First-principles data

- monoclinic ZrO2 in P21/c, La on Zr's site, charge +2, spin 3/2, about C1 symmetry, nucleus: O with 3 Zr at 2.09 to 2.27 Å and 1 O at 2.31 Å, 8.04 Å from the atom with the most spin: HSE06 (remark: a lower, rearranged state exists) principal ¹⁷O hyperfine value (smallest in size) 3.84 MHz, principal ¹⁷O hyperfine value (middle in size) 4.33 MHz, principal ¹⁷O hyperfine value (largest in size) -63.2 MHz, core-polarization part of the isotropic ¹⁷O hyperfine coupling 19.4 MHz
- hafnium oxide HfO2 in Pca2_1, No. 29, substitutional N on the O site neighboring an interstitial H atom (N_O–H_i), charge +1, spin 1/2, on the O site with 3 Hf at a mean 2.10 Å, about C1 symmetry, nucleus: O with 3 Hf at 2.08 to 2.18 Å, 1 H at 2.31 Å and 1 N at 2.37 Å, 2.37 Å from the atom with the most spin: HSE06 (remark: this charge is never the stable one; the electron may be partly the host's own) principal ¹⁷O hyperfine value (smallest in size) -10.2 MHz, principal ¹⁷O hyperfine value (middle in size) -11.0 MHz, principal ¹⁷O hyperfine value (largest in size) -119 MHz, core-polarization part of the isotropic ¹⁷O hyperfine coupling 30.8 MHz
- sapphire (Al2O3), substitutional C on the Al site neighboring substitutional Mg on the Al site (CAl–MgAl), charge -1, spin 1/2, about C1 symmetry, nucleus: O with 1 C at 1.41 Å and 3 Al at 1.95 to 2.13 Å, 1.41 Å from the atom with the most spin: HSE06 principal ¹⁷O hyperfine value (smallest in size) -21.7 MHz, principal ¹⁷O hyperfine value (middle in size) -24.5 MHz, principal ¹⁷O hyperfine value (largest in size) -55.4 MHz, core-polarization part of the isotropic ¹⁷O hyperfine coupling 5.36 MHz
- β-Ga2O3 in C2/m, No. 12, substitutional S on the O site (SO), charge +3, spin 1/2, on the O site with 3 Ga at a mean 1.91 Å, about C1 symmetry, nucleus: O with 3 Ga at 1.85 to 1.97 Å, 2.82 Å from the atom with the most spin: HSE06 (remark: this charge is never the stable one) principal ¹⁷O hyperfine value (smallest in size) -3.84 MHz, principal ¹⁷O hyperfine value (middle in size) -3.95 MHz, principal ¹⁷O hyperfine value (largest in size) -32.6 MHz, core-polarization part of the isotropic ¹⁷O hyperfine coupling 7.82 MHz
- ordered Hf0.5Zr0.5O2 in Pc, No. 7, substitutional Si on the Hf site neighboring the O vacancy (SiHf–VO), polar orthorhombic phase, Hf and Zr in alternate (001) planes, charge -1, spin 1/2, on the O site with 2 Hf and 1 Zr at a mean 2.11 Å, about C1 symmetry, nucleus: O with 2 Zr at 2.05 to 2.13 Å and 1 Hf at 2.09 Å, 3.04 Å from the atom with the most spin: HSE06 principal ¹⁷O hyperfine value (smallest in size) -8.20 MHz, principal ¹⁷O hyperfine value (middle in size) -8.30 MHz, principal ¹⁷O hyperfine value (largest in size) -11.8 MHz, core-polarization part of the isotropic ¹⁷O hyperfine coupling 0.60 MHz
- tetragonal SrTiO3 in I4/mcm, No. 140, substitutional Mg on the Ti site neighboring the O vacancy (MgTi–VO), charge +1, spin 1/2, on the O site with 4 Sr and 2 Ti at a mean 2.49 Å, about C1 symmetry, nucleus: O with 2 Ti at 1.93 to 2.02 Å and 3 Sr at 2.65 to 2.85 Å, 2.85 Å from the atom with the most spin: HSE06 (remark: this charge is never the stable one; some of the distortion may be the host's own) principal ¹⁷O hyperfine value (smallest in size) 0.14 MHz, principal ¹⁷O hyperfine value (middle in size) 0.19 MHz, principal ¹⁷O hyperfine value (largest in size) -16.7 MHz, core-polarization part of the isotropic ¹⁷O hyperfine coupling 4.83 MHz
- cubic Y2O3 in Ia-3, Hf on Y's site next to N on O's site, charge +1, spin 1/2, on the Y site with 6 O at a mean 2.28 Å, about C1 symmetry, nucleus: O with 1 Hf at 2.11 Å and 3 Y at 2.36 to 2.38 Å, 2.77 Å from the atom with the most spin: HSE06 principal ¹⁷O hyperfine value (smallest in size) -9.63 MHz, principal ¹⁷O hyperfine value (middle in size) -9.76 MHz, principal ¹⁷O hyperfine value (largest in size) -34.7 MHz, core-polarization part of the isotropic ¹⁷O hyperfine coupling 6.84 MHz